Within RPBE//rev-vdW-DF2, the reaction MoO2Br2* + H* → MoO2Br* + HBr* on Si-terminated tetragonal MoSi2(112) precovered with 7.3 H per nm² (1.24 nm² cell) (remark: the surface itself rearranges; the layer rearranges into a higher form than its reference, and a lower one may exist; the clean surface's value is doubtful) is found to have a transition-state destabilisation relative to the clean surface, both energies referenced to the gas (positive = less stable) of 0.79 eV.

A C atom (in a molecule with no bond to the surface; bonded to 2 H, N and C; C-N 1.46 Å, C-C 1.53 Å; one of 5 alike) of intact adsorbed Ta(NtBu)(NEt2)3 on NH$_{2}$/NH-terminated β-Si$_{3}$N$_{4}$(0001) with 6.0 NH$_{2}$ nm⁻² and 6.0 NH nm⁻² (0.67 nm⁻² coverage) was studied in HSE06 ΔSCF on r2SCAN+rVV10 geometries (remark: not checked against measurements), where its core-level C 1s binding-energy shift (relative to C bonded to 2 H, N and C in gaseous Ta(NtBu)(NEt2)3, a mean over 6 such atoms) equals -0.57 eV.